Computed values

| formula | case | functional | remark | result |
|---|---|---|---|---|
| bare Si(111)-(2×2) with adatoms and rest atoms, with adsorbed H<sub>2</sub>O | coverage 0.65 per nm², intact | rev-vdW-DF2//r2SCAN+rVV10 | the same calculation in r2SCAN+rVV10 missed its lab check | energy of adsorption, negative when adsorption is favorable -0.33 eV |
| surface-bound CH<sub>2</sub>CC on aluminum-terminated Al<sub>3</sub>Ta(110) | - | r2SCAN+rVV10//rev-vdW-DF2 | the same calculation in rev-vdW-DF2 missed its lab check | E<sub>f</sub> (vs. CH<sub>4</sub>(g), H<sub>2</sub>(g)) 4.70 eV |
| bare Mo(110) as against amorphous SiO<sub>2</sub> with 4.1 × 10¹⁴ OH/cm² | initial uptake of MoOCl4 after the inhibitor butanal (100 Pa; a full layer wherever it stays), precursor at 10 Pa | transition-state theory on optB88-vdW//r2SCAN+rVV10 (no better than guessing on published processes) | r2SCAN+rVV10 missed its lab check on sticking probabilities; first steps on ideal surfaces, not a film's selectivity; one patch of a glass that a learned potential made; the slab has a lower form; this approach missed its lab check on selectivity; uptake on Mo(110) is rough | base-10 logarithm of the uptake rate on Mo(110) relative to SiO<sub>2</sub> at 250 °C 1.1 |
| Ge–O bond cleavage in GeCl<sub>3</sub>-OGeH<sub>3</sub> (a cluster model of GeO<sub>2</sub>) by OH⁻ in aqueous solution | 3 further explicit waters, etchant at 1 mol/L, associative path | r2SCAN-D4/SMD//B3LYP-D4 | this method missed its lab check | Gibbs free energy of the reactant complex relative to the separated reactants at 25 °C 35.9 kJ mol⁻¹; Gibbs free energy difference ΔG at 25 °C of transition state 1 (Ge-O formation accompanied by H transfer) with respect to the sum of the isolated reactants 44.5 kJ mol⁻¹; Gibbs free energy at 25 °C of adduct intermediate Int1 referenced to the infinitely separated reactants -62.6 kJ mol⁻¹; ΔG<sub>TS2</sub> relative to the free reactants (Ge-O bond forming, T = 25 °C) -39.8 kJ mol⁻¹; ΔG(separated reactants → adduct Int2) at 25 °C -48.7 kJ mol⁻¹; ΔG(TS3, 2 H transfers) vs. separated reactants at 25 °C -29.6 kJ mol⁻¹ |
| a-InGaO (In:Ga = 1:1) | O atom (bonded to 1 In and 2 Ga; 3.90 Å from the defect) at an O vacancy (charge 0; the missing O was bonded to 2 In and 1 Ga; nearest metals In at 1.8 Å, In at 2.3 Å, Ga at 3.0 Å, Ga at 3.1 Å and Ga at 3.3 Å) | r2SCAN | such values missed their lab check; a learned potential made the glass | ¹⁷O quadrupolar coupling constant C_Q -3.69 MHz; quadrupolar asymmetry parameter η<sub>Q</sub> 0.69 |
| a-InGaZnO<sub>4</sub> obtained at a quenching rate of 270 K ps⁻¹ | O atom (bonded to 1 In, 1 Ga and 1 Zn; 3.59 Å from the defect) at interstitial H (charge -1; as H on metal; nearest metals In at 1.8 Å, Zn at 2.1 Å, In at 2.8 Å, Ga at 3.1 Å and Zn at 3.3 Å) | r2SCAN | not checked against measurements; a learned potential made the glass; usually not the lowest form at this charge; includes a lasting rearrangement of the glass; without the cell's charged background, about 0.2 eV higher per unit of positive charge; with the core hole its sign may differ | O 1s binding energy shift in the initial-state approximation, relative to the O mean in the pristine film -0.15 eV; ΔE<sub>B</sub>(O 1s, initial state) with respect to the same site in the defect-free cell 0.01 eV |
| gas-phase ion-pair formation e⁻ + CH2=CF → CF⁺ + CH2⁻ + e⁻ | parent molecule: 1-fluorovinyl radical | r2SCAN-D4//ωB97X-D3(BJ) | not checked against measurements | thermochemical threshold at 0 K 14.27 eV |
| 3C-SiC (F-43m) with N on 3.7% of the C sites (1.8×10²¹ cm⁻³) | periodic array of neutral dopants, at the undoped r2SCAN lattice, no spin-orbit coupling | LAK on r2SCAN geometries | the same calculation in HSE06 missed its lab check | computed shift in band-gap energy when the undoped host is given as many electrons, balanced by a uniform positive background charge -0.060 eV; optical mass of the pristine host at the same free-electron density with compensating jellium 0.385 mₑ; unscreened ω<sub>p</sub> of the jellium-compensated pristine host at equal electron concentration 2.53 eV |
| wurtzite zinc(II) oxide | N<sub>O</sub> defect, charge +1, spin 1, about C1 symmetry, nucleus: O with 4 Zn at 1.96 to 1.99 Å, 3.15 Å from the atom with the most spin | r2SCAN on HSE06 geometries | this charge is never the stable one; in a test radical the isotropic part was over 25% off the all-electron value | isotropic part of the ¹⁷O hyperfine tensor -3.57 MHz; ¹⁷O dipolar hyperfine coupling T (A∥ = a<sub>iso</sub> + 2T) -4.26 MHz |
| amorphous Ta<sub>2</sub>O<sub>5</sub> film surface with an areal OH density of 4.7/nm² | reaction [C4H9S]* + MoCl5 → Cl* + [C4H9S]MoCl4 at a full inhibitor layer of butanethiol (bound by BuSH + OH* → C4H9S* + H2O; 3.1 per nm²), less one molecule per cell,, 1.27 nm² cell, gas at 10 Pa | transition-state theory on r2SCAN+rVV10 | not checked against measurements; one patch of a glass that a learned potential made; the slab has a lower form; with estimated vibrations | log10 of the net rate per site in s⁻¹ at 250 °C, ignoring competing reactions 4.1; log10 of the net rate per site in s⁻¹ at 400 °C, ignoring competing reactions 4.1; log10 of the net rate per site in s⁻¹ at 550 °C, ignoring competing reactions 4.0 |
| the reaction CH2NCH* → CH2* + HCN* on Ni/Si-terminated NiSi(010) (axes b < a < c) | - | rev-vdW-DF2 | - | d(N–C) at the transition state for the bond being cleaved 2.35 Å; imaginary frequency of the transition state (magnitude, rigid slab) 226 cm-1; Q<sub>ads</sub>^TS (Bader, net) -2.06 e; ZPVE correction to the forward barrier height -0.11 eV |
| rutile-structured TiO<sub>2</sub> with 1 scandium substituted for titanium and 1 interstitially incorporated hydrogen per 16 formula units | lowest arrangement found, stress-free, space group P1, the ideal rutile cell's axes a ≤ b | r2SCAN+rVV10 | this method missed its lab check; the rutile cell can't hold a distortion that may lower it; functionals disagree on how polar it is; the cell is polar, so this may be a frozen ferroelectric's response; undoped rutile TiO2 comes out much too soft | soft-mode frequency along the a axis 64 cm-1; soft TO mode frequency for E ∥ b 64 cm-1; frequency of the c-polarised soft phonon 54 cm-1; soft-mode fraction of the ionic dielectric constant along a 0.14; proportion of the ionic dielectric response along b arising from the soft phonon 0.11; Δε<sub>soft</sub>/ε<sub>ion</sub> along c 0.30 |